Calculated properties

Y$_5$InN$_6$ (P2/m, no. 10)
functional: DFT-r2SCAN
hole effective mass (harmonic mean over directions): 0.459 m_e
maximum phonon frequency at Γ (simulation cell): 580.5 cm-1

ordered Mg$_{0.5}$Zn$_{0.5}$InF$_3$ (Fm$\bar{3}$m, no. 225)
functional: AM05+U
hole effective mass (harmonic mean over directions): 1.418 m_e

AlPS$_2$Se$_2$ (P1, no. 1)
functional: r2SCAN+SOC
remark: doubtful
hole effective mass (harmonic mean over directions): 0.959 m_e

ScAlBi$_2$O$_6$ (Cm, no. 8)
functional: r2SCAN+D3(BJ)
hole effective mass (harmonic mean over directions): 3.024 m_e
maximum phonon frequency at Γ (simulation cell): 609.6 cm-1

BaSrNBr (R3m, no. 160)
functional: DFT-r2SCAN
remark: doubtful
hole effective mass (harmonic mean over directions): 7.653 m_e

Sc$_6$InN$_7$ (Immm, no. 71)
functional: DFT-r2SCAN
hole effective mass (harmonic mean over directions): 0.416 m_e

CsScTe2 (Ama2)
functional: DFT (LDA)
hole effective mass (harmonic mean over directions): 1.525 m_e

Sn2Pt2S7Te (Cm)
functional: DFT-r2SCAN
hole effective mass (harmonic mean over directions): 0.420 m_e

Cd$_2$Zn$_5$Se$_7$ (R3m, no. 160)
functional: DFT-PBEsol
hole effective mass (harmonic mean over directions): 0.279 m_e
modulus of rigidity (Hill average): 23.13 GPa
Young's modulus (Voigt–Reuss–Hill average): 61.47 GPa
elastic stiffness coefficient c$_{11}$: 90.43 GPa
elastic stiffness coefficient c$_{12}$: 45.43 GPa

Na$_2$LaBiSe$_2$S$_2$ (P2/m, no. 10)
functional: LDA (VWN)
hole effective mass (harmonic mean over directions): 0.504 m_e

ordered Sr$_{0.5}$Ca$_{0.5}$AlSiO$_4$F (C2, no. 5)
functional: PBEsol+D3
hole effective mass (harmonic mean over directions): 2.788 m_e

SrAg$_2$Se$_2$ (P$\bar{3}$m1, no. 164)
functional: N12
hole effective mass (harmonic mean over directions): 0.211 m_e
modulus of rigidity (Hill average): 20.71 GPa
Young's modulus (Voigt–Reuss–Hill average): 54.59 GPa
elastic stiffness coefficient c$_{11}$: 83.86 GPa
elastic stiffness coefficient c$_{12}$: 35.54 GPa

ordered Cd$_{0.6}$Zn$_{0.4}$Se$_{0.4}$Te$_{0.6}$ (Imm2, no. 44)
functional: DFT-PBEsol
hole effective mass (harmonic mean over directions): 0.150 m_e
modulus of rigidity (Hill average): 17.43 GPa
Young's modulus (Voigt–Reuss–Hill average): 46.74 GPa
Poisson's ratio (Voigt–Reuss–Hill average): 0.341
longitudinal sound velocity v$_l$ (polycrystalline): 3.537 km/s

AsSeBr (P6$_3$mc, no. 186)
functional: r2SCAN+D3(BJ)
hole effective mass (harmonic mean over directions): 0.756 m_e

Fr$_2$KIBr$_2$ (C2/m, no. 12)
functional: mBEEF
remark: doubtful
hole effective mass (harmonic mean over directions): 2.397 m_e

NaPS$_2$ (C2/c, no. 15)
functional: DFT-r2SCAN
hole effective mass (harmonic mean over directions): 1.143 m_e

KHgF (P4/nmm, no. 129)
functional: LMBJ
hole effective mass (harmonic mean over directions): 0.279 m_e

Ga$_5$AlP$_4$As$_2$ (P3m1, no. 156)
functional: DFT-PBEsol
hole effective mass (harmonic mean over directions): 0.197 m_e
modulus of rigidity (Hill average): 46.50 GPa
Young's modulus (Voigt–Reuss–Hill average): 115.1 GPa
elastic stiffness coefficient c$_{11}$: 139.4 GPa
elastic stiffness coefficient c$_{12}$: 42.84 GPa

Ti$_2$GeO$_6$ (P$\bar{3}$1m, no. 162)
functional: TASK
hole effective mass (harmonic mean over directions): 1.050 m_e

ordered In$_{0.4}$Al$_{0.6}$As$_{0.8}$P$_{0.2}$ (R3m, no. 160)
functional: TASK
hole effective mass (harmonic mean over directions): 0.262 m_e

Ra$_3$BaO$_4$ (Cmmm, no. 65)
functional: DFT-PBEsol
remark: doubtful
hole effective mass (harmonic mean over directions): 0.875 m_e

ordered Al$_{0.25}$In$_{0.75}$Se$_2$ (Cm, no. 8)
functional: r2SCAN+D3(BJ)
hole effective mass (harmonic mean over directions): 0.598 m_e
maximum phonon frequency at Γ (simulation cell): 315.5 cm-1

ScAlO$_3$ (R3c, no. 161)
functional: DFT-PBEsol
hole effective mass (harmonic mean over directions): 1.088 m_e
modulus of rigidity (Hill average): 103.4 GPa
Young's modulus (Voigt–Reuss–Hill average): 262.6 GPa
elastic stiffness coefficient c$_{11}$: 383.6 GPa
elastic stiffness coefficient c$_{12}$: 178.1 GPa
lab value: ScAlO3 (perovskite, Pnma): shear modulus = 140 GPa (isotropic aggregate)

Cs$_2$SeF$_2$Br$_3$Cl (Fmm2, no. 42)
functional: rMS-RPBEl
remark: doubtful
hole effective mass (harmonic mean over directions): 2.887 m_e

LaTeF (P6$_3$/mmc, no. 194)
functional: PBEsol+SOC
hole effective mass (harmonic mean over directions): 0.320 m_e

K5AuO2S (P4/mmm)
functional: DFT-r2SCAN
remark: doubtful
hole effective mass (harmonic mean over directions): 2.378 m_e

Ga5P2As3 (C2)
functional: DFT-PBEsol
hole effective mass (harmonic mean over directions): 0.132 m_e
modulus of rigidity (Hill average): 47.06 GPa
Young's modulus (Voigt–Reuss–Hill average): 116.8 GPa
Poisson's ratio (Voigt–Reuss–Hill average): 0.241
H$_V$ (empirical estimate): 7.105 GPa

CsNa$_2$SbSe$_2$S$_2$ (Fmm2, no. 42)
functional: DFT-r2SCAN
hole effective mass (harmonic mean over directions): 1.843 m_e
maximum phonon frequency at Γ (simulation cell): 372.2 cm-1
formation energy referenced to the I$\bar{4}$2m phases of CsNa$_2$SbSe$_4$ and CsNa$_2$SbS$_4$: 0.115 meV/atom

Li$_2$SrGeSe$_2$S$_2$ (Fmm2, no. 42)
functional: AM05
hole effective mass (harmonic mean over directions): 0.716 m_e

ordered LaCl$_{1.5}$I$_{1.5}$ (P$\bar{6}$, no. 174)
functional: SG4
hole effective mass (harmonic mean over directions): 0.751 m_e

ZrSn$_3$S$_8$ (R$\bar{3}$m, no. 166)
functional: DFT-r2SCAN
hole effective mass (harmonic mean over directions): 0.923 m_e

ordered Ca$_2$PCl$_{0.5}$I$_{0.5}$ (R$\bar{3}$m, no. 166)
functional: mBEEF
hole effective mass (harmonic mean over directions): 0.877 m_e